1. amorphous phase of In-Ga-Zn-O with 4:1:1 cation stoichiometry, In atom (bonded to 6 O at 2.06 to 2.58 Å), defect-free, quenched sample 3: r2SCAN (remark: such values missed their lab check, which had only other elements; a learned potential made the glass) ¹¹⁵In NQCC (C_Q) 245 MHz, η (EFG) 0.78
2. amorphous phase of In-Ga-Zn-O with 4:2:3 cation stoichiometry, In atom (bonded to 5 O at 2.07 to 2.30 Å), defect-free, quenched sample 5: r2SCAN (remark: such values missed their lab check, which had only other elements; a learned potential made the glass) ¹¹⁵In NQCC (C_Q) 306 MHz, η (EFG) 0.63
3. amorphous In-Ga-Zn oxide (In:Ga:Zn = 2:2:1), In atom (with a share of the trapped electrons; neighbours O at 2.18, 2.19, 2.22, 2.25 and 2.32 Å; nearest metal In at 2.86 Å; 4.14 Å from the defect) at interstitial H (charge -1; as a hydroxyl; nearest metals Ga at 2.3 Å, In at 2.4 Å, In at 2.4 Å, Zn at 2.5 Å and Ga at 2.5 Å): LAK on r2SCAN geometries (remark: such values missed their lab check, which had only other elements; a learned potential made the glass; it may ionize in a larger cell; metals trap two of the electrons, and in HSE06 such forms are almost never as stable as charge +1) ¹¹⁵In NQCC (C_Q) -139 MHz, η (EFG) 0.65
4. non-crystalline InGaZnO4, In atom (bonded to 5 O; to 6 O without the defect; 2.54 Å from the defect) at an O vacancy (charge +2; the missing O was bonded to 3 In and 1 Ga; nearest metals In at 2.1 Å, Ga at 2.3 Å, In at 2.5 Å, In at 3.0 Å and Ga at 3.3 Å): r2SCAN (remark: such values missed their lab check, which had only other elements; a learned potential made the glass; includes a lasting rearrangement of the glass) ¹¹⁵In NQCC (C_Q) -202 MHz, η (EFG) 0.28
5. a-InZnO (In:Zn = 1:3), In atom (bonded to 6 O at 2.12 to 2.35 Å), defect-free, quenched sample 4: LAK on r2SCAN geometries (remark: such values missed their lab check, which had only other elements; a learned potential made the glass; the sign means little, as η is near 1) ¹¹⁵In NQCC (C_Q) 134 MHz
6. amorphous In2O3, In atom (bonded to 6 O; 3.86 Å from the defect) at an O vacancy (charge +2; the missing O was bonded to 3 In; nearest metals In at 2.4 Å, In at 2.6 Å, In at 2.8 Å, In at 3.8 Å and In at 3.9 Å): r2SCAN (remark: such values missed their lab check, which had only other elements; a learned potential made the glass) ¹¹⁵In NQCC (C_Q) -187 MHz, η (EFG) 0.75
7. amorphous phase of In-Ga-Zn-O with 10:1:1 cation stoichiometry, In atom (bonded to 6 O; 3.89 Å from the defect) at an O vacancy (charge +2; the missing O was bonded to 2 In and 1 Zn; nearest metals In at 2.1 Å, Zn at 2.2 Å, In at 2.6 Å, In at 3.3 Å and In at 3.4 Å): r2SCAN (remark: such values missed their lab check, which had only other elements; a learned potential made the glass) ¹¹⁵In NQCC (C_Q) 229 MHz, η (EFG) 0.28
8. amorphous phase of In-Ga-Zn-O with 3:1:2 cation stoichiometry, In atom (bonded to 6 O; to 5 O without the defect; 1.86 Å from the defect) at an O vacancy (charge +2; the missing O was bonded to 3 In and 1 Zn; nearest metals Zn at 1.9 Å, In at 1.9 Å, In at 2.6 Å, In at 2.9 Å and In at 3.0 Å): r2SCAN (remark: such values missed their lab check, which had only other elements; a learned potential made the glass) ¹¹⁵In NQCC (C_Q) 182 MHz, η (EFG) 0.67
9. a-InZnO (In:Zn = 1:1), In atom (bonded to 5 O; 3.51 Å from the defect) at an O vacancy (charge 0; the missing O was bonded to 1 In and 3 Zn; nearest metals Zn at 1.5 Å, Zn at 1.7 Å, Zn at 1.7 Å, Zn at 2.7 Å and In at 3.0 Å): r2SCAN (remark: such values missed their lab check, which had only other elements; a learned potential made the glass; it may ionize in a larger cell; includes a lasting rearrangement of the glass) ¹¹⁵In NQCC (C_Q) 182 MHz, η (EFG) 0.77
10. a-InGaO (In:Ga = 3:1), In atom (bonded to 6 O; 3.63 Å from the defect) at an O vacancy (charge +2; the missing O was bonded to 2 In and 1 Ga; nearest metals In at 2.5 Å, In at 2.6 Å, Ga at 2.9 Å, Ga at 3.1 Å and In at 3.5 Å): HSE06 on r2SCAN geometries (remark: such values missed their lab check, which had only other elements; a learned potential made the glass) ¹¹⁵In NQCC (C_Q) 210 MHz
11. amorphous phase of In-Ga-Zn-O with 1:2:1 cation stoichiometry, In atom (neighbours O at 2.13, 2.14, 2.17, 2.22 and 2.24 Å; nearest metal Zn at 3.18 Å; 2.02 Å from the defect) at an O vacancy (charge +2; the missing O was bonded to 2 In and 1 Ga; nearest metals Ga at 2.0 Å, In at 2.0 Å, In at 2.9 Å, In at 3.4 Å and Ga at 3.5 Å): HSE06 on r2SCAN geometries (remark: such values missed their lab check, which had only other elements; a learned potential made the glass; includes a lasting rearrangement of the glass) ¹¹⁵In NQCC (C_Q) -167 MHz, η (EFG) 0.72
12. amorphous phase of In-Ga-Zn-O with 2:1:1 cation stoichiometry, In atom (bonded to 5 O and 1 H; to 6 O without the defect; 2.19 Å from the defect) at an O vacancy holding one H (charge +1; as H on metal; the missing O was bonded to 2 In and 2 Zn; nearest metals Zn at 2.0 Å, In at 2.2 Å, In at 2.2 Å, Zn at 2.5 Å and Zn at 3.5 Å): r2SCAN (remark: such values missed their lab check, which had only other elements; a learned potential made the glass) ¹¹⁵In NQCC (C_Q) -261 MHz, η (EFG) 0.63
13. amorphous In-Ga-Zn oxide (In:Ga:Zn = 3:1:1), In atom (bonded to 6 O at 2.05 to 2.47 Å), defect-free, quenched sample 1: LAK on r2SCAN geometries (remark: such values missed their lab check, which had only other elements; a learned potential made the glass) ¹¹⁵In NQCC (C_Q) 287 MHz
14. amorphous phase of In-Ga-Zn-O with 1:1:2 cation stoichiometry, In atom (bonded to 6 O at 2.10 to 2.30 Å), defect-free, quenched sample 1: LAK on r2SCAN geometries (remark: such values missed their lab check, which had only other elements; a learned potential made the glass) ¹¹⁵In NQCC (C_Q) 171 MHz
15. amorphous In-Ga oxide (In:Ga = 1:1), In atom (bonded to 5 O; to 6 O without the defect; 2.35 Å from the defect) at an O vacancy (charge +2; the missing O was bonded to 2 In and 1 Ga; nearest metals In at 2.1 Å, In at 2.4 Å, Ga at 2.6 Å, Ga at 3.6 Å and In at 3.7 Å): HSE06 on r2SCAN geometries (remark: such values missed their lab check, which had only other elements; a learned potential made the glass; includes a lasting rearrangement of the glass) ¹¹⁵In NQCC (C_Q) 224 MHz